Simulation summary

crystal, symmetry, functional, remark, result
Ru4NiGe5, C2/m, PBEsol, without LO-TO splitting, highest phonon wavenumber at q = 0 (without LO–TO splitting) 230 1/cm
Fe5Pt4Ni, P4/mmm, PBEsol+DMFT, -, maximum long-time d-shell magnetic moment in the paramagnetic phase 2.504 μ_B; maximum instantaneous local moment of a d shell 2.761 μ_B